Simulation summary

When MnH2F6 (C2/c) is calculated with r²SCAN+U+rVV10, the n(Mn 3d) per atom summed over filled states is 4.6, the barycentre of the filled part of the Mn 3d band referenced to the valence band edge E$_{v}$ is -3.63 eV, the n(H 1s) per atom summed over filled states is 0.3, the barycentre of the filled part of the H 1s band referenced to the valence band edge E$_{v}$ is -5.11 eV, the n(F 2p) per atom summed over filled states is 5.5 and the barycentre of the filled part of the F 2p band referenced to the valence band edge E$_{v}$ is -2.28 eV.
We ran r2SCAN on ZnPd$_{2}$AuO$_{6}$ (Cmmm) and found that its n(O 2p) per atom summed over filled states is 4.9 and its DOS-weighted average of E − E$_{F}$ over occupied O 2p states is -4.74 eV.